- Cl adatom on clean m-ZrO2(-111), coverage 0.75 per nm²: r2SCAN+rVV10 length of the shortest adsorbate-to-surface Cl-Zr bond 2.57 Å
- gaseous YCp2, name: bis(cyclopentadienyl)yttrium: PBE0-D3(BJ)//ωB97X-D3(BJ) (remark: not checked against measurements) vertical ionization energy 4.74 eV, ionization energy (adiabatic) 4.72 eV, electron affinity (vertical) 0.30 eV, electron affinity (adiabatic) 0.38 eV, VDE (anion) 0.39 eV
- monoclinic HfO2 [P21/c], Mo on Hf's site, charge +2: PBEsol shortest Mo–O interatomic distance 1.85 Å, Mo–O stretching force constant for the nearest O atom 14.1 eV/Å², separation of molybdenum from its 2nd nearest neighbouring oxygen atom 1.87 Å, Mo–O stretching force constant for the 2nd nearest O atom 11.1 eV/Å², d(Mo–O) for the 3rd nearest O atom 1.97 Å, spring constant for stretching between molybdenum and the 3rd closest oxygen atom 6.2 eV/Å²
- single oxygen vacancy with an added NH unit near the amorphous Al2O3/amorphous InGaZnO4 heterointerface, 0.4 Å into the amorphous Al2O3 from interface 2: HSE06 (remark: one site in one model; the passivant doesn't stay bonded at the defect; this method missed its lab check) isotropic part of the 14N hyperfine tensor at the atom with the largest spin, charge state +1 20.1 MHz